DFT results

an extra O atom in amorphous Hf41Si11N48, mean over cells, without zero-point energy
functional: PBEsol on rescaled r2SCAN geometries
remark: not checked against measurements; a most stable site has a host atom moved to another place, and a lower one may have been missed; a learned potential made the glass
absorption energy per atom at the most stable site relative to triplet-state O2 gas: -5.00 eV

interstitial H near the interface of Al2O3 on cation-terminated In0.5Ga0.5As(001), 4.3 Å into the In0.5Ga0.5As from interface 1, the upper cation-terminated (001) face of In0.5Ga0.5As against Al2O3, bonded to 1 As at charge +1, bonded to 1 Ga at charge -1
functional: r²SCAN
remark: one site in one model; shallow levels aren't counted; its depth differs with its charge
charge state with the lowest formation energy at every Fermi level in the In0.5Ga0.5As gap: 1 e

monoclinic CuAl in C2/m, F–vacancy defect pair (F_{i}–V_{Cu}), vacant Cu 4i site, closest neighbor Al (2.38 Å), cell angle β = 125°
functional: RPBE + defect scattering theory
remark: not checked against measurements
orientationally averaged specific residual resistivity (dilute limit): 15.0 μΩ cm per at.%

Li/B co-substituted ZnO in the layered hexagonal phase, kept flat, with cation-site fractions of 4.17% and 4.17%, respectively, fully relaxed, single Zn44Li2B2O48 SQS
functional: GGA-PBEsol
remark: not checked against measurements
relative energy with respect to the wurtzite phase: 132.0 meV per formula unit